1. aqueous [Cr(HPO4)(H2O)5]⁺, octahedral, quartet, ligand bound by 1 phosphoryl O, protonated at phosphoryl O; ligand, in any protonation state: phosphate: B3LYP-D4/C-PCM with no outer waters bond length from Cr to the ligand's phosphoryl O 1.901 Å, shortest Cr–O(water) distance 2.001 Å, longest Cr–water bond distance 2.039 Å